Simulation summary

Q: What does HSE06 give for Mn2RuC6As6 [P-31m, No. 162]?
A: The largest atomic spin magnetic moment is 4.548 Bohr magnetons.